Calculations on a freestanding 0.42-nm-diameter nanowire oriented along the [111] direction of NiAl (nickel monoaluminide) (space group Pm-3m) (periodic Al₃Ni₃ cell of 6 atoms, current parallel to the wire, at 300 K) with r2SCAN (remark: not checked against measurements) yield a ballistic Landauer conductance of 3.01 G₀, a Sharvin conductance per unit area of 1.65 ×10¹⁵ S/m², a per-area ballistic conductance ratio (G/A)/(G/A)_bulk of 1.52 and a σ/σ_bulk (same constant τ) of 1.63.
Calculations on a freestanding 0.84-nm-diameter nanowire oriented along the [100] direction of RhSi (rhodium monosilicide) (space group P2₁3) (periodic Rh₁₀Si₁₀ cell of 20 atoms, current parallel to the wire, at 300 K) with r2SCAN (remark: not checked against measurements) yield a ballistic Landauer conductance of 2.51 G₀, a Sharvin conductance per unit area of 0.355 ×10¹⁵ S/m², a per-area ballistic conductance ratio (G/A)/(G/A)_bulk of 3.71 and a σ/σ_bulk (same constant τ) of 2.80.
Calculations on a freestanding 0.59-nm-diameter nanowire oriented along the [111] direction of PtAl (space group P2₁3) (periodic Al₈Pt₈ cell of 16 atoms, current parallel to the wire, at 300 K) with r2SCAN (remark: not checked against measurements; partly reconstructed from the ideal cut) yield a ballistic Landauer conductance of 0.960 G₀, a Sharvin conductance per unit area of 0.271 ×10¹⁵ S/m², a per-area ballistic conductance ratio (G/A)/(G/A)_bulk of 1.34 and a σ/σ_bulk (same constant τ) of 0.620.
With r2SCAN, we obtain for a freestanding 0.44-nm-diameter nanowire oriented along the [001] direction of PtSi (platinum monosilicide) (space group Pnma) (periodic Pt₃Si₃ cell of 6 atoms, current parallel to the wire, at 300 K) (remark: not checked against measurements; partly reconstructed from the ideal cut) a ballistic Landauer conductance at μ − E_F = -0.2 eV of 0.134 G₀, a ballistic Landauer conductance at μ − E_F = -0.1 eV of 0.0030 G₀, a ballistic Landauer conductance at μ − E_F = +0.1 eV of 0.0015 G₀ and a ballistic Landauer conductance at μ − E_F = +0.2 eV of 0.0678 G₀.
Calculations on a freestanding 0.57-nm-diameter nanowire oriented along the [110] direction of RhAl (rhodium aluminide) (space group Pm-3m) (periodic Al₄Rh₄ cell of 8 atoms, current parallel to the wire, at 300 K) with RPBE on rescaled r2SCAN geometries (remark: not checked against measurements) yield a ballistic Landauer conductance at μ − E_F = -0.2 eV of 4.76 G₀, a ballistic Landauer conductance at μ − E_F = -0.1 eV of 4.25 G₀, a ballistic Landauer conductance at μ − E_F = +0.1 eV of 3.96 G₀ and a ballistic Landauer conductance at μ − E_F = +0.2 eV of 4.01 G₀.
Calculations on a freestanding 1.31-nm-diameter nanowire oriented along the [100] direction of Ag (elemental silver) (space group Fm-3m) (periodic cell of 32 atoms, current parallel to the wire, at 300 K) with RPBE on rescaled r2SCAN geometries (remark: not checked against measurements) yield a ballistic Landauer conductance of 13.0 G₀, a Sharvin conductance per unit area of 0.712 ×10¹⁵ S/m², a per-area ballistic conductance ratio (G/A)/(G/A)_bulk of 0.865 and a σ/σ_bulk (same constant τ) of 0.644.
With RPBE on rescaled r2SCAN geometries, we obtain for a freestanding 1.64-nm-diameter nanowire oriented along the [111] direction of Mo (molybdenum) (space group Im-3m) (periodic cell of 37 atoms, current parallel to the wire, at 300 K) (remark: not checked against measurements; the k-mesh may miscount a channel) a ballistic Landauer conductance of 36.9 G₀, a Sharvin conductance per unit area of 1.33 ×10¹⁵ S/m², a per-area ballistic conductance ratio (G/A)/(G/A)_bulk of 1.09 and a σ/σ_bulk (same constant τ) of 0.761.
Calculations on a freestanding 1.31-nm-diameter nanowire oriented along the [111] direction of Au (gold) (space group Fm-3m) (periodic cell of 55 atoms, current parallel to the wire, at 300 K) with PBEsol on rescaled r2SCAN geometries (remark: not checked against measurements) yield a ballistic Landauer conductance at μ − E_F = -0.2 eV of 6.02 G₀, a ballistic Landauer conductance at μ − E_F = -0.1 eV of 7.80 G₀, a ballistic Landauer conductance at μ − E_F = +0.1 eV of 12.8 G₀ and a ballistic Landauer conductance at μ − E_F = +0.2 eV of 11.4 G₀.
With RPBE on rescaled r2SCAN geometries, we obtain for a freestanding 0.43-nm-diameter nanowire oriented along the [010] direction of NiSi (nickel monosilicide) (space group Pnma) (periodic Ni₂Si₂ cell of 4 atoms, current parallel to the wire, at 300 K) (remark: not checked against measurements) a ballistic Landauer conductance at μ − E_F = -0.2 eV of 1.93 G₀, a ballistic Landauer conductance at μ − E_F = -0.1 eV of 0.743 G₀, a ballistic Landauer conductance at μ − E_F = +0.1 eV of 0.792 G₀ and a ballistic Landauer conductance at μ − E_F = +0.2 eV of 2.19 G₀.
With PBEsol on rescaled r2SCAN geometries, we obtain for a freestanding 0.8-nm-diameter nanowire oriented along the [110] direction of IrAl (space group Pm-3m) (periodic Al₈Ir₈ cell of 16 atoms, current parallel to the wire, at 300 K) (remark: not checked against measurements) a ballistic Landauer conductance of 4.38 G₀, a Sharvin conductance per unit area of 0.671 ×10¹⁵ S/m², a per-area ballistic conductance ratio (G/A)/(G/A)_bulk of 2.09 and a σ/σ_bulk (same constant τ) of 1.59.
Calculations on a freestanding 1.26-nm-diameter nanowire oriented along the [100] direction of MoSi₂ (moly disilicide) (space group I4/mmm) (periodic Mo₁₀Si₂₀ cell of 30 atoms, current parallel to the wire, at 300 K) with PBEsol + non-self-consistent spin-orbit coupling on rescaled r2SCAN geometries (remark: not checked against measurements) yield a ballistic Landauer conductance at μ − E_F = -0.2 eV of 7.87 G₀, a ballistic Landauer conductance at μ − E_F = -0.1 eV of 6.86 G₀, a ballistic Landauer conductance at μ − E_F = +0.1 eV of 6.62 G₀ and a ballistic Landauer conductance at μ − E_F = +0.2 eV of 6.60 G₀.
With PBEsol + non-self-consistent spin-orbit coupling on rescaled r2SCAN geometries, we obtain for a freestanding 0.85-nm-diameter nanowire oriented along the [2-1-10] direction of WC (tungsten monocarbide) (space group P-6m2) (periodic W₈C₈ cell of 16 atoms, current parallel to the wire, at 300 K) (remark: not checked against measurements; functionals differ widely on its moments; its moments gain little, and may vanish with more k-points; run without spin, though it may be magnetic) a ballistic Landauer conductance of 5.84 G₀, a Sharvin conductance per unit area of 0.797 ×10¹⁵ S/m², a per-area ballistic conductance ratio (G/A)/(G/A)_bulk of 2.67 and a σ/σ_bulk (same constant τ) of 2.47.